First-principles data

When a C atom (bonded to 3 H and Si; one of 3 alike) of intact adsorbed SiMe3(NMe2) on bare a-InGaZnO4 (adsorbed at an areal density of 0.86/nm²) is calculated with HSE06 ΔSCF on r2SCAN+rVV10 geometries (remark: its lab check passed, but had no case like this; one small patch, and a learned potential made the glass), the core-level C 1s binding energy (from the vacuum level of the adsorbate-free surface, calibrated to one measured line) is 290.09 eV.
When a-InGaZnO (In:Ga:Zn = 10:1:1) with one O atom replaced by Cl (EF at CBM, vs. ½Cl2 and ½O2, original O-site coordination: 1 Ga (1.86 Å) + 3 In (2.18, 2.24, 2.28 Å)) is calculated with r2SCAN (remark: a learned potential made the glass; not checked against measurements; one site in one model; includes a lasting rearrangement of the glass), the formation energy (charge +1) is 1.52 eV.
When single hydrogen atom at an oxygen vacancy site in amorphous In-Ga-Zn oxide, cation ratio In:Ga:Zn = 4:2:3 (17 potential electron traps sampled, Fermi level at the conduction band bottom) is calculated with HSE06 (relaxed in HSE06) (remark: a learned potential made the glass; not checked against measurements), the share of sites whose stable charge is +1 is 100 %.
When gaseous Ti(CH3)2Cp2 (10 Pa mixed with 100 Pa of N2) is calculated with unimolecular rate theory on PBE0-D3(BJ) (remark: the same calculation in ωB97M-V missed its lab check on main-group rates), the log10 of an upper bound on the total one-step unimolecular decomposition rate in s⁻¹ (100 °C) is -3.8, the log10 of an upper bound on the total one-step unimolecular decomposition rate in s⁻¹ (200 °C) is 1.0, the log10 of an upper bound on the total one-step unimolecular decomposition rate in s⁻¹ (300 °C) is 4.1, the log10 of an upper bound on the total one-step unimolecular decomposition rate in s⁻¹ (400 °C) is 6.0 and the temperature at which an upper bound on the total one-step unimolecular decomposition rate reaches 0.01 s⁻¹ is 130 °C.
We ran ωB97M-V//ωB97X-D3(BJ) on the gas-phase dissociative ionization e⁻ + GeMe2F → GeMe2 + F⁺ + 2 e⁻ (remark: not checked against measurements; a structure keeps a stray imaginary mode) and found that its thermochemical threshold energy at 0 K is 21.73 eV.
When Ni replacing Ga (NiGa) in wurtzite GaN (charge -1, spin 1, about C1 symmetry, nucleus: Ga with 4 N at 1.90 to 1.96 Å, 3.21 Å from the atom with the most spin) is calculated with HSE06, the quadrupole coupling eQVzz/h of ⁶⁹Ga is -14.3 MHz, the field-gradient asymmetry η is 0.19, the net spin on the atom (in its Voronoi cell) is -0.001 electrons, the net s spin on the atom (in its PAW sphere) is -0.001 electrons, the net p spin on the atom (in its PAW sphere) is -0.001 electrons and the net d spin on the atom (in its PAW sphere) is 0.001 electrons.
We ran r2SCAN on Fe_i migration in low quartz (O2Si) (path: the lowest for long-range travel along one line, charge +2) (remark: the supercell may bias an open shell's anisotropy; not checked against measurements) and found that its slope of the migration barrier with tensile biaxial strain in the (001) plane is 4 meV/%, its slope of the migration barrier with tensile strain under uniaxial stress along [100] (minimum over orientations) is -16 meV/% and its slope of the migration barrier with tensile strain under uniaxial stress along [100] (maximum over orientations) is 17 meV/%.
We ran r2SCAN+rVV10 on the 10-cation-layer rutile (P42/mnm) TiO2(001) slab in vacuum (εxx = εyy = -2%, clean slab) (remark: not checked against measurements) and found that its mean bond length of O bound to 2 cations (at the face with the higher vacuum level) is 1.85 Å and its mean Bader charge of O bound to 2 cations (at the face with the higher vacuum level) is -1.13 e.
When Pd5TlP [P4/mmm] (r2SCAN structure) is calculated with r2SCAN+SOC, the product ρλ of resistivity and mean free path (constant mean free path, along a) is 40.8 ×10⁻¹⁶ Ω m², the product ρλ of resistivity and mean free path (constant mean free path, along c) is 23.3 ×10⁻¹⁶ Ω m² and the product ρλ of resistivity and mean free path (constant mean free path, from the conductivity's mean over directions) is 32.6 ×10⁻¹⁶ Ω m².
We ran optB88-vdW//r2SCAN+rVV10 on an inhibitor layer of 1,3-dimethylimidazol-2-ylidene (bound by IMe → C5H7N2* + ½ H2) on bare TiN(100) surface (1.78 nm² surface unit cell) (remark: r2SCAN+rVV10 missed its lab check on layers' densities and losses) and found that its reaction energy per added molecule (from 3.4 to 3.9 per nm²) is 0.00 eV.
When La replacing Ge (LaGe) in alpha-GeSe is calculated with DD-RSH-CAM (remark: a further charge may be stable; this method missed its lab check), the highest stable charge is 1 e and the lowest stable charge is 0.00 e.
When a defect pair of O replacing C and the O interstitial (O_C–O_i) in 4H-CSi [No. 186] (4H polytype, charge +1, spin 1/2, on the hexagonal site of C, about Cs symmetry, nucleus: Si with 4 C at 1.87 to 1.89 Å, 2.98 Å from the atom with the most spin) is calculated with HSE06 (remark: this charge is never the stable one; the isotropic part lacks core polarization), the isotropic ²⁹Si hyperfine coupling a is -30.1 MHz and the axial ²⁹Si hyperfine coupling b (A∥ = a + 2b) is -2.99 MHz.
We ran HSE06 on wurtzite Ga0.75Sc0.25N with In on 4.17% of the cation sites (stress-free, one quasi-random Ga34Sc12In2N48 cell) (remark: not checked against measurements) and found that its lattice constant a is 3.286 Å and its lattice constant c is 5.225 Å.
We ran rev-vdW-DF2 on the reaction 49/3 CuAl2(s) + Cu(hfac)(vtms)(g) → 2/3 Al2O3(s) + 3 Al4C3(s) + 2 AlF3(s) + 52/3 CuAl(s) + SiC(s) + 13/2 H2(g) (hfac: hexafluoroacetylacetonate, vtms: vinyltrimethylsilane, SiC5H12) (remark: this method missed its lab check, putting depositions too far uphill) and found that its electronic reaction energy is -26.06 eV, its reaction free energy with each gas at 1 bar (200 °C) is -28.66 eV, its reaction free energy with each gas at 1 bar (300 °C) is -28.89 eV and its reaction free energy with each gas at 1 bar (400 °C) is -29.12 eV.
When an isolated system of one neutral chlorine atom and one neutral zinc atom (lowest-lying state found, central collision (b = 0), energy in the centre-of-mass frame) is calculated with scalar-relativistic MP2 (remark: not checked against measurements), the distance of closest approach (at 1 eV) is 1.640 Å, the distance of closest approach (at 3 eV) is 1.559 Å, the distance of closest approach (at 10 eV) is 1.398 Å, the distance of closest approach (at 30 eV) is 1.189 Å, the distance of closest approach (at 100 eV) is 0.919 Å and the distance of closest approach (at 300 eV) is 0.701 Å.
We ran harmonic transition-state theory on r2SCAN+rVV10//rev-vdW-DF2 on SiBr2N(CH3)2_ad → N(CH3)2_ad + SiBr2_ad on ZrSi2(021) (Si-term., c < a < b) (remark: the same calculation in rev-vdW-DF2 missed its lab check on barriers) and found that its log10 of the forward rate constant in s⁻¹ (200 °C) is 5.4, its log10 of the forward rate constant in s⁻¹ (300 °C) is 6.6, its log10 of the forward rate constant in s⁻¹ (400 °C) is 7.4 and its log10 of the backward rate constant in s⁻¹ (300 °C, per site at unit coverages) is 1.7.
We ran r2SCAN on interstitial Si (Si_i) in β-N4Si3 (charge -1, Cs symmetry, atom: the defect's Si, with 1 N and 2 Si as neighbours) and found that its single-atom (Einstein) wavenumber (stiffest axis, with all other atoms held) is 395 cm-1, its single-atom (Einstein) wavenumber (middle axis, with all other atoms held) is 315 cm-1 and its single-atom (Einstein) wavenumber (softest axis, with all other atoms held) is 170 cm-1.
We ran HSE06 on Hf replacing Nb (HfNb) in trigonal LiNbO3 and found that its highest stable charge is 3 e and its lowest stable charge is -1 e.
We ran CCSD(T)//ωB97X-D3(BJ) on the gas-phase electron-impact dissociative ionization AlCl3(C2H4) + e⁻ → Cl⁺ + AlCl2(C2H4) + 2e⁻ (remark: not checked against measurements) and found that its thermochemical threshold energy at 0 K is 17.38 eV.
When the gas-phase dissociative electron attachment e⁻ + SbH2(SiH3) → SbH(SiH3) + H⁻ is calculated with CCSD(T)//ωB97X-D3(BJ) (remark: not checked against measurements), the thermochemical threshold energy at 0 K is 2.04 eV.
When the reaction of MoOCl4 with SiHCl3 to form MoO(SiCl3)Cl3 and HCl in the gas phase is calculated with transition-state theory with Eckart tunneling on CCSD(T)//ωB97X-D3(BJ) (ωB97X-V for some structures) (remark: not checked against measurements; its basis overbinds saddles with such heavy atoms, so the barrier is probably too low), the log10 of the rate constant in cm³ molecule⁻¹ s⁻¹ (100 °C, high-pressure limit) is -34.0, the log10 of the rate constant in cm³ molecule⁻¹ s⁻¹ (200 °C, high-pressure limit) is -30.0, the log10 of the rate constant in cm³ molecule⁻¹ s⁻¹ (300 °C, high-pressure limit) is -27.3 and the log10 of the rate constant in cm³ molecule⁻¹ s⁻¹ (400 °C, high-pressure limit) is -25.4.
When B_i migration in Rh [No. 225] is calculated with RPBE + harmonic transition-state theory on rescaled r2SCAN geometries and vibrations (remark: the same calculation in r2SCAN missed its lab check on diffusivities), the log10 of the diffusivity in m²/s (100 °C) is -34.4, the log10 of the diffusivity in m²/s (400 °C) is -22.0, the log10 of the diffusivity in m²/s (800 °C) is -16.2, the activation energy of diffusion (Arrhenius slope at 400 °C) is 2.06 eV and the log10 of the diffusion prefactor D0 in m²/s (400 °C) is -6.6.
When a Ge atom (bonded to 2 O at 1.76 to 1.79 Å and 2 Ge at 2.44 to 2.54 Å; 0.5 Å into the amorphous GeO2 from the interface) in a stack of GeO2 on Ge(001) (model 2) is calculated with HSE06 ΔSCF (remark: atoms' shifts narrowly missed their lab check; one small model of the interface; includes this model's interface dipole), the core-level Ge 2p binding-energy shift (relative to the mean line inside the Ge) is 0.82 eV.
We ran RPBE on r2SCAN geometries on W migration by the vacancy mechanism in NbN [P-6m2] (on Nb's site, paired with a vacancy of Nb) (remark: the same calculation in r2SCAN missed its lab check) and found that its activation energy of diffusion at a fixed vacancy concentration is 3.00 eV.